| Crystal | Case | Method | Remark | log10 of the equilibrium fractional coverage of the molecular (non-dissociated) precursor state at 250 °C, ignoring its reactions |
|---|---|---|---|---|
| clean tungsten (110) surface | (cyclopentadienyl)tris(dimethylamido)hafnium adsorbed on a full inhibitor layer of thiophene (bound by thiophene → C4H4S*; 2.7 per nm²), 1.48 nm² slab cell, gas phase at 10 Pa | transition-state theory on optB88-vdW//r2SCAN+rVV10 | not checked against measurements; with estimated vibrations | -5.2 |
| methylated amorphous SiO2 with 2.8 Si-CH3/nm² and 1.4 OH/nm² (model of SiOCH) | tricarbonyl(trimethylenemethane)ruthenium adsorbed on a full inhibitor layer of methanesulfonic acid (bound by MeSO3H + OH* → CH3SO3* + H2O; 0.7 per nm²), 1.45 nm² slab cell, gas phase at 10 Pa | transition-state theory on rev-vdW-DF2//r2SCAN+rVV10 | not checked against measurements; one patch of a glass that a learned potential made; the slab may have a lower form; with estimated vibrations | -10.5 |
| a-Si3N4 with 4.3 NH2/nm² and 4.3 NH/nm² | (1-ethyl-1,4-cyclohexadiene)(ethylbenzene)ruthenium adsorbed, 1.16 nm² slab cell, gas phase at 10 Pa | transition-state theory on HSE06-D3(BJ)//r2SCAN+rVV10 | not checked against measurements; crowded by its periodic images; one patch of a glass that a learned potential made; the slab has a lower form | -4.0 |
| bare Cu(111) | pentakis(dimethylamido)tantalum adsorbed, 0.88 nm² cell, gas at 10 Pa | transition-state theory on rev-vdW-DF2//r2SCAN+rVV10 | this method missed its lab check on desorption; crowded by its periodic images | -4.5 |
| amorphous Ta2O5 with 4.7 OH/nm² | HfCl4 adsorbed on a full inhibitor layer of (dimethylamino)trimethylsilane (bound by SiMe3(NMe2) + H* → SiC3H9* + C2H7N; 3.9 per nm²), 1.27 nm² slab cell, gas phase at 10 Pa | transition-state theory on ωB97M-V//r2SCAN+rVV10 | not checked against measurements; one patch of a glass that a learned potential made; the slab has a lower form; with estimated vibrations | -8.9 |
| amorphous Al2O3 with 7.2 OH/nm² | ethanethiol adsorbed, 1.11 nm² slab cell, gas phase at 10 Pa | transition-state theory on r2SCAN+rVV10 | not checked against measurements; one patch of a glass that a learned potential made; the slab has a lower form | -5.6 |
| clean molybdenum (110) surface | H2O adsorbed on a full inhibitor layer of (dimethylamino)trimethylsilane (bound by SiMe3(NMe2) → SiC5H14N* + ½ H2; 2.0 per nm²), 1.54 nm² slab cell, gas phase at 10 Pa | transition-state theory on rev-vdW-DF2//r2SCAN+rVV10 | r2SCAN+rVV10 missed its lab check on layers' densities and losses; includes a rearrangement of the surface | -8.9 |
| clean TiN(100) surface | bis(cyclopentadienyl)ruthenium adsorbed on a full inhibitor layer of butanal (bound by butanal → C4H7O* + ½ H2; 5.6 per nm²), 1.78 nm² slab cell, gas phase at 10 Pa | transition-state theory on optB88-vdW//r2SCAN+rVV10 | not checked against measurements; with estimated vibrations | -5.7 |
| amorphous HfO2 with 6.7 OH/nm² | MoF6 adsorbed, 1.19 nm² slab cell, gas phase at 10 Pa | transition-state theory on r2SCAN+rVV10 | not checked against measurements; includes a rearrangement of the surface; one patch of a glass that a learned potential made | 0.0 |
| bare Ru(0001) | tricarbonyl(trimethylenemethane)ruthenium adsorbed on a full inhibitor layer of methanesulfonic acid (bound by MeSO3H → CH3SO3* + ½ H2; 5.7 per nm²), less one molecule per cell,, 1.57 nm² cell, gas at 10 Pa | transition-state theory on optB88-vdW//r2SCAN+rVV10 | not checked against measurements; with estimated vibrations | -6.9 |